Computed values

| crystal | symmetry | system | method | remark | result |
|---|---|---|---|---|---|
| YLuCl6 | P-6 | - | TPSS | - | calculated widest band gap in the vicinity of the Fermi level 3.943 eV; calculated highest occupied to lowest unoccupied eigenvalue gap 3.943 eV |
| Si2CGe(11-20) surface | P3m1 | 7.0 Å thick layer | RPBE | - | calculated minimum vertical band gap 0.275 eV |
| triiron aluminide | - | (110)-cut slab, ≈8 Å thick, Fe → Ru substitution at the outermost Fe sites | PBEsol | - | magnetic moment per atom 0.9 μ_B/atom |
| InAlPSb | R3m | neutral In on the Al site, 28-atom simulation cell | LDA | - | average DOS within approximately ±0.4 eV of the Fermi level 0.102 states/eV per atom |
| PdNi2 | P-3m1 | - | PBEsol | - | min. optical phonon freq. at Γ (imag. as negative) 98.95 cm⁻¹ |
| Hg2SeTe | R3m | neutral Te vacancy, 28-atom cell, chemical potentials of the pure elements | PBEsol | - | defect formation enthalpy ΔH_f 1.4 eV |
| Nb2SeS3Br4 | Cm | isolated sheet, 3 monolayers | PBE+D3(BJ) | doubtful | directional harmonic mean hole mass ⟨1/m_h*⟩⁻¹ 3.120 m0 |
| CdCoCl4 | C2/m | sheet, 1 layer | rev-vdW-DF2 | - | cleavage energy 0.2 J/m2 |
| Mg2ZnCl6 | - | isolated sheet | r2SCAN | - | ionisation energy 8.3 eV |
| Cd3ZnSe4 | P-43m | Ag-on-Zn substitution, site fraction 1/4 | PBE | doubtful: it includes the strain energy of another functional's geometry | ΔE_sub 1.8 eV |
| SnGeO4(010) surface | Cmmm | 13.1 Å thick layer | BLYP | - | ionisation energy 7.2 eV |
| zinc indium sulfide | I4_1/amd | Cu-on-Zn substitution, site fraction 1/4 | PBEsol | - | lattice parameter along the a axis 7.443 Å; c-axis length 10.60 Å; mean dopant–neighbour distance over the 4 closest atoms 2.303 Å; lattice volume change on a per-atom basis -0.942 % |
| Hf3S5Se | P3m1 | As substituting for S (site 1 of 5), 1 in 20 | PET-OMat-S+D3(BJ) (machine-learned potential) | - | ΔE_sub 2.8 eV |
| Sc4InN5 | I4/mmm | (110) surface, 4.5 Å film | r2SCAN | - | E_surf 1.2 J/m2 |
| SiGe3N4O2 | P1 | - | PBE | - | energy of mixing ΔE_mix (reference states: Ge2N2O and Si2N2O, both in space group Cmc21) 2.482 meV atom⁻¹ |
| hexagonal PrH3O3(0001) surface | - | 7.5 Å thick layer | PBE | - | magnetic moment per atom 0.3 μ_B/atom |
| WMoSeTe3 | Pm | - | PBEsol | doubtful | directional harmonic mean hole mass ⟨1/m_h*⟩⁻¹ 1.224 m0 |
| MnV(110) surface | Pm-3m | 12.1 Å thick layer | PBE | doubtful | calculated E_gap 0.0 eV |
| CaZnF4(010) surface | Cmmm | 10.6 Å thick layer | PBEsol | - | mean NN distance 2.070 Å; film thickness t from the outermost nuclear positions 9.566 Å; min. internuclear distance 1.957 Å |
| ZrTiSi4 | Amm2 | - | r2SCAN | - | V/N 15 Å3/atom |
| Cd2SeTe | P2 | neutral Te on the Se site (site 2 of 2), 24-atom cell, chemical potentials of the pure elements | SevenNet-l3i5 (machine-learned potential) | - | defect formation enthalpy ΔH_f 0.3 eV |
| Hf2TiNb3N6 | P3m1 | O-on-N substitution (site 3 of 6), doped with 16.7% oxygen | r2SCAN | - | average DOS within approximately ±0.4 eV of the Fermi level 0.336 states/eV per atom |
| Na3AlP2 | C2/c | neutral Na vacancy (6-fold site), 24-atom cell, from the pure elements | PBEsol | - | defect formation enthalpy ΔH_f 1.8 eV |
| 2H-WSSe | P63mc | sheet, 3 layers | r²SCAN+rVV10 | - | electron band mass 0.33 m0 |